* SiH2Cl2 adsorbate on bixbyite In2O3(111) bearing 3.4 bridging F per nm² from fluorination, coverage 0.56 per nm², reacted: split into SiH2Cl (on O) and Cl (on In), 1 Si-Cl bond opened: RPBE-D3//r²SCAN+rVV10 (remark: not checked against measurements; other products may be lower) reactive chemisorption energy, gas-phase reference (negative = exothermic) -1.30 eV
* ClF3/RuAl(110) adsorption system with a bare substrate, coverage 1.00 per nm², reacted: split into Cl (on Al and Ru), F (on Al and Ru) and 2 × F (on Al), 3 Cl-F bonds opened: r²SCAN+rVV10 (remark: this method missed its lab check) reactive chemisorption energy, gas-phase reference (negative = exothermic) -11.61 eV
* SiCl2-adsorbed hydroxylated m-HfO2 (-111) surface, 2.3 bridging and 2.3 terminal OH groups/nm², coverage 0.76 per nm², reacted: split into SiCl (on Hf and O) and Cl (on Hf), 1 Si-Cl bond opened: rev-vdW-DF2//r²SCAN+rVV10 (remark: not checked against measurements; other products may be lower) reactive chemisorption energy, gas-phase reference (negative = exothermic) -2.61 eV
* SiH2I2 adsorbed at the bare (0001) face of α-Al2O3, coverage 0.73 per nm², reacted: split into SiH (on O), H (on Al) and 2 × I (on Al), 1 Si-H and 2 I-Si bonds opened: HSE06-D3//r²SCAN+rVV10 (remark: not checked against measurements; other products may be lower) reactive chemisorption energy, gas-phase reference (negative = exothermic) -5.58 eV
* CF2 adsorbed on silicon (100)-(2×1) terminated with one Cl per dimer atom, coverage 0.85 per nm², reacted: its C on 2 Si, inserted into a surface bond, and in the surface 1 Si-Si bond opened: HSE06-D3//r²SCAN+rVV10 (remark: not checked against measurements; other products may be lower) reactive chemisorption energy, gas-phase reference (negative = exothermic) -2.09 eV
* N,N'-dimethylacetamidine adsorbed on α-cristobalite SiO2(101) with 4.9 single silanols per nm², coverage 0.61 per nm², reacted: C4H11N2 (with H from the surface, unbound): RPBE-D3//r²SCAN+rVV10 (remark: the same calculation in r2SCAN+rVV10 missed its lab check; other products may be lower) reactive chemisorption energy, gas-phase reference (negative = exothermic) -1.26 eV
* NH adsorbate on a bare germanium (100) substrate, p(2×2) buckled-dimer surface, coverage 0.78 per nm², reacted: its N on 2 Ge, inserted into a surface bond, and in the surface 1 Ge-Ge bond opened: ωB97M-V//r²SCAN+rVV10 (remark: the same calculation in r2SCAN+rVV10 missed its lab check; other products may be lower) reactive chemisorption energy, gas-phase reference (negative = exothermic) -4.00 eV
* Ru(EtCp)2 adsorbed on bare Ti(0001), coverage 0.84 per nm², reacted: split into RuC14H16 (on Ti) and 2 × H (on Ti), 1 Ru-C and 2 C-H bonds opened: rev-vdW-DF2 (remark: the same calculation in r2SCAN+rVV10 missed its lab check; the program warned about an electronic state; other products may be lower) reactive chemisorption energy, gas-phase reference (negative = exothermic) -6.25 eV
* OH adsorbed on hydroxylated wurtzite ZnO(10-10), with 3.0 terminal OH, 3.0 bridging OH and 3.0 H2O per nm², coverage 0.75 per nm², reacted: OH2 (with H from the surface, unbound): rev-vdW-DF2//r²SCAN+rVV10 (remark: not checked against measurements; other products may be lower) reactive chemisorption energy, gas-phase reference (negative = exothermic) -1.20 eV
* SF6 adsorption complex on fully NH-terminated TiN(111), the NH sitting in the following N layer positions, coverage 1.08 per nm², reacted: split into SF4 (unbound) and 2 × F (on Ti), 2 S-F bonds opened: rev-vdW-DF2 (remark: not checked against measurements; an idealized termination; other products may be lower) reactive chemisorption energy, gas-phase reference (negative = exothermic) -3.09 eV
* amorphous Si3N4 with 4.3 NH2 and 4.3 NH per nm², with adsorbed O2, coverage 0.86 per nm², reacted: split into O (on N) and O (on Si), 1 O-O bond opened: ωB97M-V//r²SCAN+rVV10 (remark: not checked against measurements; one small patch, and a learned potential made the glass; the surface is metastable, as it has a lower form; other products may be lower) reactive chemisorption energy, gas-phase reference (negative = exothermic) -0.17 eV
* PCl3 adsorbed on bare Co(0001), coverage 1.19 per nm², reacted: split into P (on Co) and 3 × Cl (on Co), 3 P-Cl bonds opened: rev-vdW-DF2 (remark: the same calculation in r2SCAN+rVV10 missed its lab check; other products may be lower) reactive chemisorption energy, gas-phase reference (negative = exothermic) -5.36 eV
* AlMe2Cl adsorbed on GaAs(110), with one OH on each top Ga and one H on each top As, coverage 0.74 per nm², reacted: AlC2H8OCl (with H2O from the surface, on Ga): RPBE-D3//r²SCAN+rVV10 (remark: not checked against measurements; counts from the monomer, though the vapour can be largely dimers; the surface is metastable, as it has a lower form; other products may be lower) reactive chemisorption energy, gas-phase reference (negative = exothermic) -1.84 eV
* SiH4 adsorbed on bare C(100)-(2×1), symmetric-dimer reconstruction, coverage 0.99 per nm², reacted: split into SiH3 (on C) and H (on C), 1 Si-H bond opened: rev-vdW-DF2//r²SCAN+rVV10 (remark: the same calculation in r2SCAN+rVV10 missed its lab check; other products may be lower) reactive chemisorption energy, gas-phase reference (negative = exothermic) -3.74 eV
* NH3 adsorbed on GaN(0001), with three Cl for every four top Ga atoms, coverage 0.95 per nm², reacted: its N on 1 Ga, Cl came loose from the slab, and in the surface 4 Ga-Cl bonds opened and 1 Ga-Cl bond formed: r²SCAN+rVV10 (remark: not checked against measurements; the slab has an unscreened polarization field; other products may be lower) reactive chemisorption energy, gas-phase reference (negative = exothermic) -1.49 eV
* acetic acid adsorbed on hydroxylated hexagonal La2O3(0001), with 10.0 OH per nm², coverage 0.83 per nm², reacted: split into C2H3O2 (on La) and H (on O), 1 O-H bond opened: RPBE-D3//r²SCAN+rVV10 (remark: not checked against measurements; one of several forms of this termination; the surface is metastable, as it has a lower form; other products may be lower) reactive chemisorption energy, gas-phase reference (negative = exothermic) -1.63 eV
* SiCl4 adsorbed on bare cubic TaN(100), distorted, coverage 0.65 per nm², reacted: split into Si (on N) and 4 × Cl (on Ta), 4 Si-Cl bonds opened: rev-vdW-DF2 (remark: the same calculation in r2SCAN+rVV10 missed its lab check; the thin slab distorts; the surface is metastable, as it has a lower form; other products may be lower) reactive chemisorption energy, gas-phase reference (negative = exothermic) -3.75 eV
* TiBr4 adsorbed on Ru(0001), with a quarter layer of O in hcp hollows (2×2), coverage 0.99 per nm², reacted: split into TiBr3 (on O and Ru) and Br (on Ru), 1 Br-Ti bond opened: r²SCAN+rVV10 (remark: not checked against measurements; other products may be lower) reactive chemisorption energy, gas-phase reference (negative = exothermic) -3.64 eV
* AlMe3 adsorbed on InP(100)-(2×2), ending in P dimers with one H each, coverage 0.72 per nm², reacted: split into AlC2H6 (on P) and CH3 (on P), 1 Al-C bond opened: RPBE-D3//r²SCAN+rVV10 (remark: not checked against measurements; counts from the monomer, though the vapour can be largely dimers; other products may be lower) reactive chemisorption energy, gas-phase reference (negative = exothermic) -1.91 eV
* SiH2I2 adsorbed on the hydroxylated monoclinic ZrO2 (-111) surface (4.5 bridging OH/nm²), coverage 0.75 per nm², reacted: split into SiH2 (on O and Zr), I (on Zr) and I (unbound), 2 I-Si bonds opened: r²SCAN+rVV10 (remark: not checked against measurements; other products may be lower) reactive chemisorption energy, gas-phase reference (negative = exothermic) -2.64 eV
* CH2 adsorbed on bare Ir(111), coverage 0.98 per nm², reacted: split into CH (on Ir) and H (on Ir), 1 C-H bond opened: vdW-DF2 (remark: the same calculation in r2SCAN+rVV10 missed its lab check; other products may be lower) reactive chemisorption energy, gas-phase reference (negative = exothermic) -4.10 eV
* trisilylamine adsorbed on bare anatase TiO2(101), coverage 0.86 per nm², reacted: split into Si3NH8 (on O) and H (on O), 1 Si-H bond opened: RPBE-D3//r²SCAN+rVV10 (remark: not checked against measurements; electrons probably enter the slab's conduction band, so it's sensitive to the cell and method; other products may be lower) reactive chemisorption energy, gas-phase reference (negative = exothermic) -1.32 eV
* ZnMe2 adsorbed on bare amorphous InGaZnO4, coverage 0.86 per nm², reacted: split into ZnCH3 (on O) and CH3 (on In), 1 Zn-C bond opened: rev-vdW-DF2//r²SCAN+rVV10 (remark: not checked against measurements; one small patch, and a learned potential made the glass; other products may be lower) reactive chemisorption energy, gas-phase reference (negative = exothermic) -2.18 eV
* RuCp2 adsorbed on bare Rh(111), coverage 1.01 per nm², reacted: split into RuC10H8 (on Rh) and 2 × H (on Rh), 2 C-H bonds opened: vdW-DF2 (remark: the same calculation in r2SCAN+rVV10 missed its lab check; other products may be lower) reactive chemisorption energy, gas-phase reference (negative = exothermic) -0.69 eV